Compound; Case; Functional; Remark; C_Q (e²qQ/h) of ⁷¹Ga [MHz]; Quadrupolar asymmetry parameter ηQ
InGaZnO4 (amorphous, low density, 5.24 g/cm³); "Ga atom (bonded to 4 O; 3.91 Å from the defect) at interstitial H (charge -1; as H on metal; nearest metals In at 1.8 Å, Zn at 2.7 Å, Zn at 2.7 Å, Ga at 2.9 Å and Ga at 3.3 Å)"; r2SCAN; "such values missed their lab check; a learned potential made the glass; usually not the lowest form at this charge"; 12.0; 0.36